Within HSE06 with spin–orbit coupling, holes in aluminum antimonide is found to have a highest power factor over relaxation time (300 K) of 5.5 ×10¹⁰ W/(m K² s), a highest power factor over relaxation time (600 K) of 18 ×10¹⁰ W/(m K² s) and a highest power factor over relaxation time (900 K) of 38 ×10¹⁰ W/(m K² s).
SrNiSn₃ [I4mm] was studied in r2SCAN, where its percent change of axes for 1 percent of volume (a) equals 0.34 and its percent change of axes for 1 percent of volume (c) equals 0.33.
BaGa₂Te₂S₂ [Cccm] was studied in r2SCAN+rVV10, where its rms displacement along one axis at 298 K (Ba) equals 0.138 Å, its rms displacement along one axis at 298 K (Ga) equals 0.118 Å, its rms displacement along one axis at 298 K (Te) equals 0.122 Å and its rms displacement along one axis at 298 K (S) equals 0.122 Å.
BaDy2PdO5 [P4/mbm] was studied in r2SCAN (remark: 4f levels left out), where its theoretical least direct gap equals 2.62 eV.
Within PBEsol with spin–orbit coupling, Th₂Tl [I4/mcm] is found to have a phonon-limited resistivity at 300 K of 51.0 μΩ cm.
Holes in Y₆MoO₁₂ [R3̄] was studied in HSE06 with spin–orbit coupling, where its highest power factor over relaxation time (300 K) equals 19 ×10¹⁰ W/(m K² s), its highest power factor over relaxation time (600 K) equals 22 ×10¹⁰ W/(m K² s) and its highest power factor over relaxation time (900 K) equals 21 ×10¹⁰ W/(m K² s).
TiVO₄ [Pmn2₁] (evaluated at temperature T = 600 K) was studied in r2SCAN+U, where its lattice thermal conductivity within one 100 nm grain (a) equals 5.5 W/(m K), its lattice thermal conductivity within one 100 nm grain (b) equals 5.7 W/(m K) and its lattice thermal conductivity within one 100 nm grain (c) equals 2.8 W/(m K).
Experimentally, LaBr3 (P63/m) has a refractive index of 2.05 (Ce-doped). Within r2SCAN and r2SCAN+rVV10, hexagonal LaBr3 [P63/m] is found to have an electronic permittivity of 4.20, an ionic permittivity of 5.08, a refractive index of 2.05, a birefringence of 0.090, a reflectance below the gap of 0.118 and an electronic polarisability of 15.3 Å³ per formula unit.